DFT results

According to r2SCAN meta-GGA, the (100) surface of KAu3Sn3 (Pmmn) (7.0 Å film) has a γ_surf of 0.48 J m⁻².
At the HSE06 hybrid DFT level, the (110) surface of LaBi2Sb2 (Cmcm) (8.8 Å film) (remark: doubtful: it includes the strain energy of another functional's geometry) shows a γ_surf of 0.47 J m⁻².
At the DFT-LDA level, the (100) surface plane of TiIr2 (Cmmm) (7.7 Å thick film) (remark: doubtful: it includes the strain energy of another functional's geometry) shows a γ_surf of 3.76 J m⁻².
According to HSE06 hybrid DFT, the (010) surface plane of ScNiP (Pnma) (7.4 Å thick film) (remark: doubtful: it includes the strain energy of another functional's geometry) has a γ_surf of 2.06 J m⁻².
At the DFT-LDA level, the (110) surface plane of W3Cr (Fm-3m) (8.7 Å thick film) shows a γ_surf of 3.60 J m⁻².
At the DFT-LDA level, the (110) surface plane of CuGe3As4 (Pmn2_1) (10.4 Å thick film) shows a γ_surf of 0.57 J m⁻².
According to DFT-LDA, the (010) surface plane of GaAlNSb (Cc) (11.2 Å thick film) (remark: doubtful: it includes the strain energy of another functional's geometry) has a γ_surf of 0.75 J m⁻².
At the r2SCAN meta-GGA level, the (100) surface of URh2Ge2 (P4/nmm) (4.1 Å film) (remark: not the ground state; doubtful: it includes the strain energy of another functional's geometry) shows a γ_surf of 1.31 J m⁻².
At the HSE06 hybrid DFT level, the (010) surface of Ga5PSb4 (Imm2) (10.6 Å film) shows a γ_surf of 0.58 J m⁻².
At the r2SCAN+SOC level, the (100) surface plane of Au2PdSn (I-4m2) (4.1 Å thick film) shows a γ_surf of 0.93 J m⁻².
At the HSE06 hybrid DFT level, the (110) surface plane of MgIrRhAl (F-43m) (6.4 Å thick film) (remark: doubtful: it includes the strain energy of another functional's geometry) shows a γ_surf of 2.19 J m⁻².
According to GGA-PBEsol, the (10-10) surface plane of Sc2AsS (R-3m) (10.8 Å thick film) has a γ_surf of 1.67 J m⁻².
At the r2SCAN meta-GGA level, the (010) surface plane of Sr2AgAl (P2_1/m) (7.0 Å thick film) shows a γ_surf of 0.64 J m⁻².
At the r2SCAN meta-GGA level, the (10-10) surface of Ru5Co (R32) (8.0 Å film) shows a γ_surf of 3.16 J m⁻².
At the HSE06 hybrid DFT level, the (010) surface plane of HfTa2C2 (Immm) (4.3 Å thick film) (remark: doubtful: it includes the strain energy of another functional's geometry) shows a γ_surf of 2.58 J m⁻².
According to r2SCAN meta-GGA, the (110) surface of Fe4Ir (I4/m) (13.7 Å film) (remark: doubtful: it includes the strain energy of another functional's geometry) has a γ_surf of 2.59 J m⁻².